- monoclinic P21/c ZrO<sub>2</sub> co-doped with Y (12.5%) and W (6.25%) on the cation sublattice, fully relaxed, single Zr<sub>26</sub>Y<sub>4</sub>W<sub>2</sub>O<sub>64</sub> SQS: r2SCAN mean static permittivity (at fixed strain) 21.3, lowest principal static permittivity (at fixed strain) 16.9, middle principal static permittivity (at fixed strain) 22.4, highest principal static permittivity (at fixed strain) 24.4
- MgO [Fm-3m], N on O's site, charge +2, spin 1/2, about C2v symmetry, nucleus: Mg with 6 O at 2.04 to 2.29 Å, 3.06 Å from the atom with the most spin, mean of 2 alike: PBEsol on HSE06 geometries (remark: this charge is never the stable one) quadrupole coupling eQVzz/h of ²⁵Mg 5.67 MHz, net spin on the atom (in its Voronoi cell) 0.007 electrons
- t-ZrO<sub>2</sub> (112) slab in vacuum (P42/nmc, 7 cation layers), Miller indices referred to a 3.6 × 3.6 × 5.2 Å cell, clean surface: r2SCAN on r2SCAN+rVV10 geometries (remark: not checked against measurements) surface energy (mean of both faces) 1.65 J/m², energy relative to the bulk monoclinic (P21/c) phase 624.2 meV per cation, energy of the crystal that it was cut from relative to the bulk monoclinic (P21/c) phase 79.8 meV per cation, magnitude of the difference between its faces' vacuum levels 0.00 eV
- clean W(110), reaction ZrCp(NMe2)3 → C11H22N3Zr* + H* (by C-H scission; ZrCp(NMe2)3 = (cyclopentadienyl)tris(dimethylamido)zirconium), 1.13 nm² surface unit cell, gas-phase pressure of 10 Pa: transition-state theory on r2SCAN+rVV10 (remark: this method missed its lab check on sticking probabilities; crowded by its periodic images; the adsorbed molecule has a nearly broken bond) Arrhenius activation energy of the reaction from the adsorbed state (250 °C) 0.78 eV, log10 of the prefactor of the reaction from the adsorbed state in s⁻¹ (250 °C) 10.9, log10 of the rate constant of the reaction from the adsorbed state in s⁻¹ (250 °C) 3.3